transition-state theory on optB88-vdW//r2SCAN+rVV10 run on NH2-covered SiO2(101) in the α-cristobalite phase with an areal density of 4.9 NH2/nm², reaction N-H* + SiMe3(NMe2) → N-SiMe3* + HNMe2 (SiMe3(NMe2) = (dimethylamino)trimethylsilane), surface cell area 1.63 nm², p = 10 Pa (remark: r2SCAN+rVV10 missed its lab check on sticking probabilities; the slab has a lower form; the surface is metastable, as it has a lower form) finished: log10 of the net rate per site in s⁻¹, ignoring competing reactions (150 °C) = -9.1, log10 of the net rate per site in s⁻¹, ignoring competing reactions (250 °C) = -7.9, log10 of the net rate per site in s⁻¹, ignoring competing reactions (350 °C) = -7.0, log10 of the net rate per site in s⁻¹, ignoring competing reactions (450 °C) = -6.4